Simulation summary

With HSEsol, we obtain for Sr2InSi (Amm2, #38) a lowest optical phonon frequency at Γ (imaginary shown as negative) of 86.90 1/cm.
Calculations on W2IrPt (Cmmm, #65) with HSE06 (remark: doubtful: it includes the strain energy of another functional's geometry) yield a formation energy per atom of -0.25 eV atom⁻¹.